Simulation summary

amorphous SiO2 with 4.1 OH per nm², tris(acetylacetonato)iridium adsorbed on a full inhibitor layer of (dimethylamino)trimethylsilane (bound by SiMe3(NMe2) + H* → SiC3H9* + C2H7N; 2.8 per nm²), 1.45 nm² cell / transition-state theory on rev-vdW-DF2//r²SCAN+rVV10 (remark: not checked against measurements; crowded by its periodic images; one patch of a glass that a learned potential made; the slab has a lower form; with estimated vibrations) / molecular desorption activation energy from the local Arrhenius slope at 250 °C: 0.68 eV / log10(k_des/s⁻¹) for molecular desorption at 150 °C: 10.8 / log10(k_des/s⁻¹) for molecular desorption at 250 °C: 12.4